Computed values

ZrSeS on MoTe2 by HSE06 with r2SCAN's spin-orbit shift → theoretical energy gap of MoTe2 1.37 eV, theoretical energy gap of ZrSeS 1.38 eV
1L-MoTe2/1L-PtSeS by HSE06 with r2SCAN's spin-orbit shift → theoretical energy gap of PtSeS 2.11 eV, theoretical energy gap of MoTe2 1.37 eV
1L-SiH/1L-BiTeBr by HSE06 with r2SCAN's spin-orbit shift → theoretical energy gap of BiTeBr 1.41 eV, theoretical energy gap of SiH 2.91 eV
CdI2 on BiTeBr by HSE06 with r2SCAN's spin-orbit shift → theoretical energy gap of BiTeBr 1.41 eV, theoretical energy gap of CdI2 3.12 eV
MoO3 on WSeS by HSE06 with r2SCAN's spin-orbit shift (remark: unreliable, as it has next to no gap) → theoretical energy gap of WSeS 1.90 eV, theoretical energy gap of MoO3 3.04 eV
1L-PbBi2Te4/1L-antimonene by HSE06 with r2SCAN's spin-orbit shift (remark: unreliable, as it has next to no gap) → theoretical energy gap of antimonene 1.47 eV
1L-PtTeS/1L-PtSSe by HSE06 with r2SCAN's spin-orbit shift → theoretical energy gap of PtSSe 2.11 eV, theoretical energy gap of PtTeS 1.23 eV
1L-PtTeS/1L-MoSe2 by HSE06 with r2SCAN's spin-orbit shift → theoretical energy gap of MoSe2 1.79 eV, theoretical energy gap of PtTeS 1.23 eV
1L-HfS2/1L-WSeS by HSE06 with r2SCAN's spin-orbit shift → theoretical energy gap of WSeS 1.90 eV, theoretical energy gap of HfS2 2.01 eV
1L-PtSeS/1L-WSSe by HSE06 with r2SCAN's spin-orbit shift → theoretical energy gap of WSSe 1.90 eV, theoretical energy gap of PtSeS 2.11 eV
1L-TeO2/1L-ZrNBr by HSE06 with r2SCAN's spin-orbit shift → theoretical energy gap of ZrNBr 2.58 eV, theoretical energy gap of TeO2 3.67 eV
SiH on HfSe2 by HSE06 with r2SCAN's spin-orbit shift → theoretical energy gap of HfSe2 1.13 eV, theoretical energy gap of SiH 2.91 eV